DFT results

| Formula | Symmetry | Functional | Result | experiment |
|---|---|---|---|---|
| ordered La₂Gd₂Cu₂Zr₀.₅Ti₀.₅O₁₀ | P1̄, no. 2 | r2SCAN+U | density 7.18 g/cm³; energy above competing phases 16 meV/atom | - |
| V₃B₄ | P4₂/nmc, no. 137 | r2SCAN meta-GGA | density 5.52 g/cm³; energy above competing phases -8 meV/atom; cohesive energy 6.42 eV/atom; states at Fermi level 0.31 per eV per atom | V3B4 (D7b, orthorhombic, Immm): density = 5.44 g/cm³ (calculated from the unit cell) |
| CeFeCo₃Cu | P6̄m2, no. 187 | r2SCAN meta-GGA | density 8.48 g/cm³; energy above competing phases 168 meV/atom; cohesive energy 4.43 eV/atom; states at Fermi level 0.93 per eV per atom | - |
| GeAsTe | Pnna | r2SCAN meta-GGA | density 4.83 g/cm³; energy above competing phases 1 meV/atom; cohesive energy 3.06 eV/atom | - |